Task: estimate the r2SCAN result for a Ga atom (bonded to 5 O; 3.48 Å from the defect) at an O vacancy (charge 0; the missing O was bonded to 1 In, 2 Ga and 1 Zn; nearest metals Ga at 1.5 Å, Zn at 1.7 Å, Ga at 2.3 Å, In at 2.3 Å and Ga at 3.5 Å) in amorphous In-Ga-Zn oxide (In:Ga:Zn = 1:4:1) (remark: such values missed their lab check; a learned potential made the glass).
Answer: ⁷¹Ga quadrupolar coupling constant C_Q 24.3 MHz and ηQ 0.26

Q: What does r2SCAN give for a Ga atom (bonded to 4 O; to 5 O without the defect; 2.11 Å from the defect) at an O vacancy (charge +2; the missing O was bonded to 3 Ga; nearest metals Ga at 1.8 Å, Ga at 2.1 Å, Ga at 2.8 Å, In at 3.1 Å and Ga at 3.5 Å) in amorphous In-Ga oxide (In:Ga = 1:2) (remark: such values missed their lab check; a learned potential made the glass)?
A: The ⁷¹Ga quadrupolar coupling constant C_Q is -21.7 MHz and the ηQ is 0.61.